First-principles data

Formula  Symmetry  Case  Theory  Density of states within about 0.4 eV of the Fermi energy [states/eV per atom]  Strain-induced change in total energy [meV per atom]  Mean in-plane stress σ∥ (positive = tensile) [GPa]
Zr2WTiTe8  C2/m  -3% (100) biaxial strain  rev-vdW-DF2  0.580  15.37  -2.949